Computed values

Formula	Space group	Case	Theory	Remark	Result
Ba2PdGe3	P6/mmm, no. 191	-	r²SCAN	-	ΔEf -0.74 eV atom⁻¹
YZnWO5	Pbam, no. 55	(0 1 0) face	r²SCAN	-	E_surf 0.96 J/m2
MnFe6Co4Al	Pmma, no. 51	-	r²SCAN	-	elastic shear modulus 106 GPa; elastic modulus (E) 264 GPa
L21 Rh2MnPb	-	(2 1 1) face	r²SCAN	-	E_surf 1.48 J/m2
TmAgSe2	P-421m	-	derived from a search for surface states (r2SCAN)	may differ on a face or cut of like energy; 4f levels left out	surface band gap as a percentage of the bulk gap at the semi-local level 100 %
BaAg2SiO4	I222, no. 23	-	r2SCANh	-	average volume per atom 14.6 Å³/atom
TaFeOsAl	F-43m	(221) surface, no spin	r²SCAN	may be polar	E_surf 3.55 J/m2
LaPd11Ag24	Cm	-	r²SCAN	-	bulk elastic modulus 117 GPa